Relaxed structures from a DFT study of Te on Ge's site at the 90° Shockley partial in Ge (Fd-3m)

They can include metastable forms and reference structures, such as a clean host or a free molecule. Learned potentials proposed many of the starting structures, and made any amorphous part.

The defect in the dipole's cell (Ge575Te, charge -2), relaxed in r2SCAN:
576
Lattice="19.6782 -19.7375 0.0104 21.9969 19.7375 -0.0297 0 0 16.0607" pbc="T T T"
Ge 20.505 -16.857 0.014
Ge 22.785 -16.016 0.014
Ge 15.724 -13.585 0.009
Ge 22.696 -13.558 0.01
Ge 18.043 -12.748 0.014
Ge 24.974 -12.689 0.009
Ge 11.004 -10.317 0.011
Ge 18.018 -10.279 0.01
Ge 24.951 -10.246 0.006
Ge 20.341 -9.454 0.009
Ge 20.377 -6.991 0.01
Ge 27.276 -6.984 0.001
Ge 15.731 -6.165 0.002
Ge 22.701 -6.16 0.008
Ge 29.582 -6.185 0.027
Ge 8.615 -6.147 0.003
Ge 15.836 -3.694 0.003
Ge 22.813 -3.701 0.012
Ge 29.634 -3.743 0.043
Ge 3.832 -2.876 0.014
Ge 18.21 -2.884 0.003
Ge 25.14 -2.867 0.006
Ge 18.527 -0.431 0.008
Ge 25.432 -0.416 -0.004
Ge 1.148 0.416 0.032
Ge 20.864 0.413 -0.006
Ge 28.152 2.814 0.003
Ge 35.491 2.781 -0.001
Ge 7.673 2.919 -0.005
Ge 21.152 2.867 0.002
Ge 14.356 3.017 0.016
Ge 30.576 3.568 0.027
Ge 23.498 3.699 0.002
Ge 37.796 3.685 -0.01
Ge 16.66 3.76 0.001
Ge 30.631 6.07 0.01
Ge 16.723 6.195 0
Ge 23.61 6.161 -0.003
Ge 32.983 6.909 -0.017
Ge 19.027 7.004 -0.006
Ge 25.952 6.974 0
Ge 25.982 9.443 -0.007
Ge 19.049 9.452 -0.008
Ge 14.46 10.258 0.007
Ge 21.353 10.282 -0.013
Ge 28.317 10.257 -0.003
Ge 14.437 12.69 0.03
Ge 21.318 12.738 -0.019
Ge 28.292 12.736 -0.016
Ge 23.623 13.565 -0.019
Ge 23.527 16.025 -0.021
Ge 18.897 16.835 -0.022
Ge 3.509 -0.412 0.082
Ge 7.953 0.45 0.07
Ge 31.933 -2.961 0.162
Ge 13.919 0.639 0.275
Ge 32.504 -0.632 0.779
Ge 11.602 0.65 1.307
Ge 34.805 -0.622 1.797
Ge 11.04 3.003 1.841
Ge 12.199 -6.086 1.94
Ge 12.236 -3.581 1.872
Ge 8.716 7.072 1.938
Ge 17.037 -16.863 2.013
Ge 19.332 -16.02 2.021
Ge 19.233 -13.562 2.017
Ge 26.125 -13.524 2
Ge 14.496 -12.809 2.015
Ge 21.535 -12.734 2.016
Ge 14.498 -10.31 2.007
Ge 21.503 -10.276 2.013
Ge 28.379 -10.244 1.983
Ge 16.837 -9.471 2.019
Ge 30.693 -9.492 2.002
Ge 9.837 -9.442 2.018
Ge 23.805 -9.437 2.015
Ge 30.693 -7.075 2.011
Ge 16.875 -6.99 2.022
Ge 23.835 -6.985 2.015
Ge 9.846 -6.932 2.006
Ge 19.219 -6.173 2.02
Ge 26.144 -6.163 2.008
Ge 5.037 -3.687 2.027
Ge 19.328 -3.706 2.025
Ge 26.238 -3.71 2.014
Ge 35.243 -3.02 2.003
Ge 21.675 -2.875 2.017
Ge 28.546 -2.898 2.046
Ge 7.359 -2.826 2.039
Ge 14.68 -2.819 1.988
Ge 21.932 -0.417 2.023
Ge 28.744 -0.43 1.995
Ge 17.492 0.417 2.037
Ge 24.284 0.418 1.993
Ge 39.384 0.411 1.966
Ge 4.266 2.887 2.014
Ge 17.719 2.873 2.012
Ge 24.636 2.868 2.014
Ge 34.153 3.505 1.999
Ge 20.039 3.703 2.011
Ge 27.023 3.667 2.02
Ge 6.51 3.771 1.981
Ge 13.27 3.898 1.996
Ge 34.15 6.03 1.988
Ge 27.115 6.141 2.01
Ge 20.147 6.16 2.003
Ge 13.299 6.304 2.006
Ge 29.48 6.928 2.027
Ge 15.61 7.031 2.005
Ge 22.466 6.995 2.002
Ge 29.502 9.43 2.007
Ge 15.615 9.458 2.009
Ge 22.501 9.456 1.998
Ge 17.908 10.275 2
Ge 24.822 10.283 1.997
Ge 17.872 12.717 1.994
Ge 24.798 12.748 1.992
Ge 20.158 13.555 1.99
Ge 27.119 13.581 1.993
Ge 20.059 16.006 1.981
Ge 22.337 16.847 1.985
Ge 22.03 19.31 1.993
Ge 32.985 -6.291 2.084
Ge 32.983 -3.872 2.138
Ge 15.178 -0.387 2.082
Ge 4.68 0.437 2.089
Ge 31.681 2.738 2.096
Ge 7.092 -0.354 2.196
Ge 31.045 0.333 2.421
Ge 11.745 -0.358 3.61
Ge 35.874 0.357 3.818
Ge 11.132 -2.766 3.908
Ge 38.249 -0.436 3.945
Ge 9.886 3.857 3.863
Ge 9.873 6.28 3.921
Ge 20.51 -16.854 4.029
Ge 22.789 -16.011 4.031
Ge 15.73 -13.587 4.016
Ge 22.69 -13.561 4.024
Ge 18.048 -12.752 4.023
Ge 24.977 -12.727 4.018
Ge 11.005 -10.309 4.021
Ge 18.022 -10.285 4.021
Ge 24.939 -10.283 4.017
Ge 20.343 -9.461 4.021
Ge 27.232 -9.462 3.999
Ge 13.334 -9.435 4.006
Ge 20.377 -6.999 4.021
Ge 27.236 -7.035 4.011
Ge 13.351 -6.93 3.982
Ge 29.545 -6.3 4.01
Ge 22.696 -6.165 4.021
Ge 8.684 -6.058 4.025
Ge 15.713 -6.135 4.027
Ge 29.57 -3.894 4.023
Ge 36.354 -3.782 4.027
Ge 15.788 -3.653 4.036
Ge 22.8 -3.708 4.021
Ge 8.674 -3.536 4.019
Ge 3.805 -2.885 4.025
Ge 18.181 -2.868 4.035
Ge 25.12 -2.88 4.017
Ge 3.482 -0.421 4.034
Ge 25.34 -0.422 4.017
Ge 1.155 0.421 4.01
Ge 27.661 0.373 4.005
Ge 28.151 2.812 4.048
Ge 35.498 2.817 3.973
Ge 14.293 2.908 3.981
Ge 21.151 2.871 4.022
Ge 7.621 3.017 4.016
Ge 16.608 3.703 4.014
Ge 23.496 3.708 4.015
Ge 37.813 3.684 3.986
Ge 16.702 6.154 4.008
Ge 23.613 6.173 4.011
Ge 32.995 6.919 4.002
Ge 19.01 6.979 4.01
Ge 25.955 6.995 4.008
Ge 12.162 7.07 4.013
Ge 19.04 9.431 4.004
Ge 12.158 9.488 4.019
Ge 25.997 9.471 4.004
Ge 14.476 10.231 4.029
Ge 21.342 10.271 4.006
Ge 28.336 10.305 4.003
Ge 21.311 12.728 3.998
Ge 28.337 12.797 3.997
Ge 16.733 13.515 4.013
Ge 23.613 13.556 3.998
Ge 23.509 16.013 3.993
Ge 18.919 16.844 3.991
Ge 31.806 -3.01 4.14
Ge 18.478 -0.413 4.097
Ge 14.039 0.445 4.064
Ge 20.837 0.418 4.053
Ge 30.594 3.583 4.126
Ge 30.636 6.084 4.062
Ge 14.465 12.649 4.05
Ge 8.056 0.629 4.301
Ge 31.215 -0.661 4.675
Ge 10.365 0.642 5.344
Ge 28.931 -0.636 5.818
Ge 34.977 -0.448 5.898
Ge 10.922 2.985 5.871
Ge 17.02 -16.866 6.032
Ge 19.322 -16.03 6.037
Ge 19.224 -13.57 6.035
Ge 26.122 -13.51 6.041
Ge 14.556 -12.745 6.025
Ge 21.528 -12.743 6.034
Ge 14.528 -10.267 6.011
Ge 21.492 -10.286 6.032
Ge 28.385 -10.257 6.001
Ge 23.795 -9.456 6.025
Ge 30.687 -9.461 6.033
Ge 9.837 -9.447 6.031
Ge 16.86 -9.45 6.027
Ge 16.892 -6.981 6.024
Ge 23.816 -7.009 6.029
Ge 30.685 -7.041 6.037
Ge 9.845 -6.941 6.029
Ge 19.233 -6.17 6.029
Ge 26.121 -6.201 6.02
Ge 12.193 -6.094 6.007
Ge 26.18 -3.764 6.027
Ge 5.019 -3.705 6.024
Ge 19.341 -3.708 6.029
Ge 12.222 -3.591 5.983
Ge 28.482 -3.017 6.006
Ge 21.685 -2.874 6.031
Ge 35.185 -2.924 6.001
Ge 7.322 -2.822 6.016
Ge 21.962 -0.42 6.044
Ge 24.286 0.427 6.029
Ge 39.39 0.411 5.956
Ge 4.267 2.898 6.029
Ge 17.701 2.87 6.031
Ge 24.622 2.878 6.027
Ge 13.232 3.743 6
Ge 20.03 3.696 6.028
Ge 26.995 3.692 6.026
Ge 34.321 3.667 6.013
Ge 6.517 3.792 6.043
Ge 34.233 6.141 6.005
Ge 13.268 6.189 6.007
Ge 20.141 6.157 6.021
Ge 27.103 6.162 6.02
Ge 8.731 7.048 5.957
Ge 15.581 6.97 6.018
Ge 22.462 6.988 6.019
Ge 29.456 6.977 6.03
Ge 15.608 9.403 6.024
Ge 22.497 9.45 6.014
Ge 29.492 9.461 6.016
Ge 17.902 10.243 6.014
Ge 24.818 10.275 6.013
Ge 17.881 12.686 6.007
Ge 24.791 12.739 6.005
Ge 20.159 13.555 6.006
Ge 27.109 13.568 6.004
Ge 20.072 16.013 6.002
Ge 22.352 16.852 6.005
Ge 22.067 19.32 5.997
Ge 32.992 -6.283 6.053
Ge 32.968 -3.864 6.086
Ge 14.633 -2.818 6.07
Ge 6.809 -0.384 6.128
Ge 4.505 0.43 6.069
Ge 17.314 0.426 6.11
Ge 31.995 2.805 6.09
Ge 14.89 -0.35 6.208
Ge 32.698 0.402 6.223
Ge 10.23 -0.389 7.62
Ge 10.854 -2.802 7.915
Ge 27.874 0.353 7.883
Ge 36.041 0.371 7.923
Ge 9.887 3.844 7.913
Ge 22.783 -16.017 8.047
Ge 15.734 -13.57 8.042
Ge 22.694 -13.559 8.043
Ge 18.052 -12.741 8.046
Ge 24.973 -12.691 8.04
Ge 11.009 -10.301 8.041
Ge 18.022 -10.273 8.042
Ge 24.947 -10.249 8.036
Ge 13.346 -9.457 8.023
Ge 20.344 -9.451 8.041
Ge 27.248 -9.431 8.01
Ge 13.379 -6.969 7.999
Ge 20.377 -6.989 8.043
Ge 27.27 -6.992 8.026
Ge 15.734 -6.161 8.035
Ge 22.7 -6.162 8.04
Ge 29.58 -6.199 8.042
Ge 8.616 -6.145 8.035
Ge 29.617 -3.758 8.036
Ge 36.334 -3.787 7.992
Ge 8.531 -3.668 8.026
Ge 15.837 -3.691 8.036
Ge 22.804 -3.7 8.043
Ge 3.834 -2.876 8.049
Ge 18.211 -2.881 8.041
Ge 25.131 -2.873 8.032
Ge 25.474 -0.423 7.974
Ge 38.351 -0.432 7.986
Ge 20.869 0.413 8.049
Ge 28.194 2.821 7.99
Ge 35.529 2.81 8.017
Ge 7.67 2.918 8.027
Ge 21.152 2.867 8.037
Ge 14.355 3.016 8.049
Ge 30.611 3.611 8.016
Ge 23.496 3.7 8.04
Ge 37.828 3.701 8.024
Ge 16.658 3.76 8.037
Ge 30.643 6.106 8.012
Ge 16.721 6.196 8.035
Ge 23.608 6.163 8.029
Ge 9.864 6.266 7.967
Ge 33.001 6.931 8.012
Ge 12.161 7.043 8.01
Ge 19.026 7.005 8.029
Ge 25.948 6.978 8.033
Ge 25.981 9.448 8.023
Ge 12.157 9.465 8.018
Ge 19.05 9.452 8.028
Ge 14.473 10.22 8.025
Ge 21.352 10.284 8.021
Ge 28.314 10.268 8.03
Ge 14.461 12.639 8.029
Ge 21.319 12.741 8.017
Ge 28.29 12.744 8.016
Ge 16.73 13.51 8.001
Ge 23.623 13.568 8.016
Ge 23.528 16.027 8.016
Ge 18.908 16.838 8.003
Ge 20.502 -16.855 8.05
Ge 31.932 -3.013 8.112
Ge 3.509 -0.412 8.121
Ge 18.53 -0.429 8.05
Ge 1.148 0.417 8.073
Ge 7.952 0.449 8.103
Ge 13.917 0.638 8.308
Ge 32.546 -0.65 8.417
Ge 11.6 0.649 9.339
Ge 34.764 -0.611 9.764
Ge 12.238 -3.579 9.903
Ge 30.989 0.413 9.869
Ge 11.039 3.002 9.873
Ge 26.124 -13.523 10.033
Ge 14.502 -12.804 10.049
Ge 21.534 -12.734 10.049
Ge 14.502 -10.306 10.038
Ge 21.503 -10.276 10.046
Ge 28.375 -10.243 10.016
Ge 30.684 -9.482 10.038
Ge 23.806 -9.437 10.047
Ge 30.68 -7.059 10.046
Ge 23.837 -6.986 10.046
Ge 9.848 -6.931 10.038
Ge 26.146 -6.164 10.036
Ge 12.201 -6.085 9.972
Ge 26.234 -3.712 10.041
Ge 35.228 -3.007 10.016
Ge 28.548 -2.913 10.045
Ge 14.681 -2.818 10.021
Ge 28.719 -0.456 10.017
Ge 24.389 0.404 10.033
Ge 39.363 0.411 10.03
Ge 4.264 2.888 10.048
Ge 17.719 2.876 10.047
Ge 24.662 2.861 10.033
Ge 34.185 3.511 10.02
Ge 27.049 3.649 10.031
Ge 20.04 3.703 10.045
Ge 6.508 3.772 10.013
Ge 13.268 3.898 10.028
Ge 34.159 6.037 10.017
Ge 27.128 6.13 10.025
Ge 20.147 6.16 10.036
Ge 13.298 6.304 10.04
Ge 29.488 6.927 10.049
Ge 15.609 7.033 10.042
Ge 22.466 6.994 10.035
Ge 8.714 7.073 9.97
Ge 29.507 9.429 10.029
Ge 15.614 9.46 10.049
Ge 22.501 9.456 10.031
Ge 17.905 10.281 10.032
Ge 24.822 10.282 10.029
Ge 17.867 12.725 10.026
Ge 24.798 12.748 10.027
Ge 20.154 13.56 10.024
Ge 27.119 13.581 10.028
Ge 20.053 16.011 10.018
Ge 22.332 16.85 10.019
Ge 22.017 19.312 10.033
Ge 17.035 -16.863 10.058
Ge 19.33 -16.02 10.059
Ge 19.23 -13.562 10.053
Ge 16.84 -9.467 10.052
Ge 9.841 -9.442 10.051
Ge 16.879 -6.987 10.054
Ge 32.999 -6.363 10.064
Ge 19.225 -6.17 10.054
Ge 33.013 -3.967 10.062
Ge 5.036 -3.687 10.062
Ge 19.338 -3.703 10.059
Ge 21.69 -2.872 10.057
Ge 7.358 -2.827 10.071
Ge 15.177 -0.387 10.115
Ge 21.998 -0.42 10.053
Ge 4.68 0.437 10.124
Ge 17.491 0.419 10.074
Ge 31.701 2.796 10.075
Ge 7.091 -0.355 10.231
Ge 11.741 -0.359 11.641
Ge 11.132 -2.768 11.94
Te 32.218 -0.617 11.911
Ge 35.737 0.294 11.939
Ge 9.886 3.859 11.895
Ge 13.334 -9.439 12.038
Ge 27.24 -9.44 12.033
Ge 27.251 -7.006 12.047
Ge 13.353 -6.932 12.013
Ge 8.673 -3.538 12.05
Ge 38.168 -0.433 11.99
Ge 1.145 0.422 12.048
Ge 35.465 2.775 12.02
Ge 14.292 2.906 12.011
Ge 21.165 2.868 12.048
Ge 7.622 3.018 12.047
Ge 16.605 3.707 12.048
Ge 23.515 3.697 12.04
Ge 37.782 3.665 12.025
Ge 16.7 6.16 12.046
Ge 23.622 6.164 12.036
Ge 9.873 6.282 11.953
Ge 32.997 6.907 12.037
Ge 19.009 6.982 12.04
Ge 25.967 6.98 12.032
Ge 12.16 7.077 12.044
Ge 19.038 9.434 12.035
Ge 26.003 9.459 12.03
Ge 21.341 10.272 12.037
Ge 28.343 10.29 12.035
Ge 21.307 12.729 12.031
Ge 28.34 12.787 12.029
Ge 16.721 13.531 12.04
Ge 23.609 13.556 12.03
Ge 23.504 16.013 12.026
Ge 18.9 16.855 12.023
Ge 20.51 -16.852 12.065
Ge 22.789 -16.007 12.064
Ge 15.717 -13.602 12.053
Ge 22.693 -13.555 12.057
Ge 18.038 -12.758 12.057
Ge 24.98 -12.717 12.051
Ge 11.008 -10.318 12.051
Ge 18.021 -10.29 12.054
Ge 24.947 -10.269 12.05
Ge 20.344 -9.46 12.054
Ge 20.387 -6.997 12.054
Ge 22.709 -6.157 12.056
Ge 29.556 -6.231 12.053
Ge 8.685 -6.061 12.057
Ge 15.715 -6.136 12.059
Ge 29.546 -3.798 12.083
Ge 36.33 -3.764 12.063
Ge 15.793 -3.653 12.067
Ge 22.832 -3.699 12.057
Ge 31.876 -3.205 12.075
Ge 3.801 -2.884 12.058
Ge 18.187 -2.867 12.066
Ge 25.163 -2.866 12.064
Ge 3.476 -0.42 12.067
Ge 18.498 -0.413 12.121
Ge 25.488 -0.42 12.065
Ge 14.035 0.443 12.094
Ge 20.868 0.413 12.074
Ge 28.169 2.817 12.07
Ge 30.584 3.567 12.144
Ge 30.647 6.068 12.074
Ge 12.153 9.496 12.051
Ge 14.469 10.247 12.065
Ge 14.452 12.67 12.088
Ge 27.87 0.362 12.158
Ge 8.06 0.63 12.331
Ge 10.366 0.643 13.376
Ge 10.923 2.986 13.901
Ge 14.515 -10.292 14.042
Ge 28.386 -10.249 14.033
Ge 12.192 -6.099 14.037
Ge 12.222 -3.595 14.013
Ge 7.321 -2.823 14.046
Ge 34.661 -0.459 14.047
Ge 24.334 0.414 14.048
Ge 39.35 0.399 13.991
Ge 13.233 3.745 14.028
Ge 34.195 6.071 14.041
Ge 13.268 6.191 14.035
Ge 20.144 6.157 14.047
Ge 27.109 6.151 14.05
Ge 22.468 6.983 14.044
Ge 8.732 7.055 13.987
Ge 22.5 9.446 14.041
Ge 29.498 9.435 14.048
Ge 17.897 10.249 14.042
Ge 24.823 10.267 14.039
Ge 17.87 12.691 14.033
Ge 24.792 12.733 14.033
Ge 20.15 13.556 14.036
Ge 27.11 13.563 14.033
Ge 20.055 16.014 14.032
Ge 22.338 16.852 14.034
Ge 22.04 19.319 14.026
Ge 17.007 -16.875 14.065
Ge 19.311 -16.032 14.069
Ge 19.223 -13.57 14.066
Ge 26.124 -13.506 14.071
Ge 14.522 -12.78 14.059
Ge 21.528 -12.737 14.065
Ge 21.502 -10.276 14.063
Ge 9.837 -9.457 14.061
Ge 16.849 -9.463 14.058
Ge 23.808 -9.435 14.057
Ge 30.683 -9.446 14.062
Ge 16.89 -6.989 14.054
Ge 23.847 -6.979 14.062
Ge 30.677 -7.022 14.075
Ge 9.845 -6.949 14.06
Ge 19.233 -6.173 14.058
Ge 32.973 -6.244 14.097
Ge 26.158 -6.144 14.06
Ge 5.018 -3.709 14.052
Ge 19.35 -3.71 14.057
Ge 26.277 -3.692 14.072
Ge 21.699 -2.874 14.059
Ge 35.204 -2.884 14.055
Ge 14.633 -2.82 14.099
Ge 28.584 -2.826 14.102
Ge 21.996 -0.42 14.062
Ge 29.223 -0.426 14.116
Ge 4.508 0.432 14.096
Ge 17.318 0.424 14.129
Ge 31.867 2.719 14.129
Ge 4.271 2.9 14.059
Ge 17.705 2.868 14.057
Ge 24.637 2.869 14.056
Ge 34.232 3.573 14.053
Ge 20.036 3.695 14.051
Ge 27.008 3.684 14.062
Ge 6.519 3.796 14.073
Ge 29.469 6.943 14.063
Ge 15.577 6.986 14.053
Ge 15.597 9.425 14.065
Ge 32.989 -3.813 14.168
Ge 6.81 -0.384 14.155
Ge 14.892 -0.351 14.235
Ge 31.998 0.222 14.53
Ge 10.231 -0.39 15.65
Ge 10.854 -2.804 15.944
Ge 35.973 0.341 15.948
Ge 9.889 3.845 15.942
Ge 27.25 -9.424 16.042
Ge 13.377 -6.976 16.029
Ge 36.328 -3.803 16.032
Ge 38.302 -0.439 16.018
Ge 27.799 0.361 15.968
Ge 9.865 6.268 15.995
Ge 12.163 7.044 16.035
Ge 12.158 9.466 16.041
Ge 16.726 13.504 16.035
Ge 13.339 -9.467 16.051
Ge 8.531 -3.669 16.054
